| compound | symmetry | method | result |
|---|---|---|---|
| IrCsS₂ | P6₃/mmc | DFT-PBEsol | elastic constant C13 42.62 GPa; elastic constant C33 98.30 GPa; elastic constant C44 37.85 GPa; Poisson's ratio (Hill average) 0.260; longitudinal speed of sound in a polycrystal 4.268 km/s; transverse speed of sound in a polycrystal 2.429 km/s |
| AgPdZr | I4mm | DFT-r2SCAN | elastic constant C13 100.7 GPa; elastic constant C33 234.0 GPa; elastic constant C44 58.44 GPa; Poisson's ratio (Hill average) 0.340 |
| Ga₄MnNi₃La₂ | P-4m2 | DFT-r2SCAN | elastic constant C13 87.52 GPa; elastic constant C33 116.1 GPa; elastic constant C44 42.21 GPa; largest spin moment on one atom 3.806 μB; Poisson's ratio (Hill average) 0.374; longitudinal speed of sound in a polycrystal 4.228 km/s |
| Ca₄P₂HBr | R-3m | DFT-PBEsol | elastic constant C13 22.85 GPa; elastic constant C33 33.96 GPa; elastic constant C44 24.72 GPa; Poisson's ratio (Hill average) 0.247; longitudinal speed of sound in a polycrystal 4.808 km/s; transverse speed of sound in a polycrystal 2.787 km/s |